Computed values

r²SCAN predicts that a Ga atom (neighbours O at 1.83, 1.86, 1.88 and 1.95 Å; nearest metal Ga at 2.96 Å; 2.15 Å from the defect) at an O vacancy (charge +2; the missing O was bonded to 1 In, 2 Ga and 1 Zn; nearest metals Ga at 2.1 Å, In at 2.2 Å, Ga at 2.3 Å, Zn at 2.4 Å and Ga at 3.6 Å) in non-crystalline InGaZnO4 formed by cooling at 270 kelvin per picosecond (remark: such values missed their lab check; a learned potential made the glass) has a C_Q (e²qQ/h) of ⁷¹Ga of 47.6 MHz and an asymmetry η_Q of the quadrupole coupling tensor of 0.30.